B3 AlAs, Fe on the Al site, charge state 0, 5 unpaired spins, defect concentration 1e20 cm⁻³
functional: HSE06 (partly with r2SCAN force constants) + T-matrix and Boltzmann transport
remark: the same calculation in r2SCAN missed its lab check; leaves out scattering by the defect's spin or reorientation
lattice thermal conductivity reduction at 300 K: 48 %
300 K thermal resistivity rise due to defects: 9.3 m K/kW